Simulation summary

Mg5ZnS6 (P31m, #157) was studied in GGA-PBE (remark: doubtful: it includes the strain energy of another functional's geometry), where its ΔH_mix relative to ZnS (P63mc) and MgS (P63mc) equals 4.374 meV per atom.